Ca2GeSi (Amm2) / r2SCAN / volume per atom 24.1 A^3/atom
Hf4RuAlC2 (P-6m2) / LDA / volume per atom 15.2 A^3/atom
SnGe (P-3m1), under 4 GPa pressure / r2SCAN+SOC / volume per atom 27.1 A^3/atom
NbMoN2 (Pmc21) / SevenNet-0 (machine-learned potential) / volume per atom 10.7 A^3/atom